Formula; System; Method; Remark; Result
reaction Ir(MeCp)(chd)* + O* → Ir(chd)* + cyclo[C(CH3)(O)CHCHCHCH]* on Ir(111) precovered with 5.0 O per nm²; 1.61 nm² cell, chd: 1,3-cyclohexadiene; harmonic transition-state theory on r2SCAN+rVV10//rev-vdW-DF2; "the same calculation in rev-vdW-DF2 missed its lab check on clean surfaces' barriers; the path may rise further; only an estimate, as no saddle converged; may be too fast, as any rise to the separated fragments isn't counted"; "log10 of the site-normalized forward rate constant in s⁻¹ at unit coverages, 200 °C -9.0; log10 of the site-normalized forward rate constant in s⁻¹ at unit coverages, 300 °C -4.9; log10 of the site-normalized forward rate constant in s⁻¹ at unit coverages, 400 °C -2.1"
decomposition of surface-bound CH3C(O)2CHC(O)O to surface-bound CH3C(O)2CHCO and oxygen adatom on Rh(100); -; harmonic transition-state theory on optB88-vdW//rev-vdW-DF2; the same calculation in rev-vdW-DF2 missed its lab check on barriers; "log10(k_f/s⁻¹) at 200 °C 2.9; log10(k_f/s⁻¹) at 300 °C 4.7; log10(k_f/s⁻¹) at 400 °C 6.1; lg(k_rev/s⁻¹) at 300 °C, site-normalised, unit coverages 2.8"